HgZnSTe in #160, under 6 GPa pressure | DFT-LDA | theoretical band gap: 0.00 eV
SnGe3 in #164, biaxially strained by +1.5% in the (0001) plane | GGA-PBEsol | energy relative to the unstrained cell: 4.944 meV/atom | mean in-plane stress, positive in tension: 1.922 GPa